DFT results

LaPtAl3 [I4mm] | vdW-DF3-opt1 | density of states within about 0.2 eV of the Fermi level 0.521 states/eV per atom
beta-Si3N4 [P63/m] | DFT-LDA | theoretical band gap 4.15 eV [observed: Si3N4 (amorphous): band gap = 5.0 eV (stoichiometric)]
tetragonal GaPtLaAl2 [I4mm, tetragonal] | mBEEF | density of states within about 0.2 eV of the Fermi level 0.474 states/eV per atom
L12 Pt3Mn, +2% biaxial strain in the (111) plane, other dimensions held | DFT (PBEsol) (remark: without LO-TO splitting) | highest zone-center phonon 195 cm-1
L12 Co3Ta [Pm-3m, cubic] | vdW-DF3-opt1 (remark: without LO-TO splitting) | highest zone-center phonon 269 cm-1
tetragonal Mn2La2O3Te2 [I4/mmm, tetragonal], -2.4% biaxial strain in the (100) plane, other dimensions held | MACE-MPA-0 (machine-learned potential) (remark: without LO-TO splitting) | highest zone-center phonon 520 cm-1
orthorhombic CuS2Cl [C2221, orthorhombic] | SevenNet-0+D3(BJ) (machine-learned potential) | highest zone-centre vibration of the computed cell 512.9 cm⁻¹
monoclinic SnHgAg2S2TeSe [Cm, monoclinic] | MACE-MPA-0+D3(BJ) (machine-learned potential) | bulk modulus 37 GPa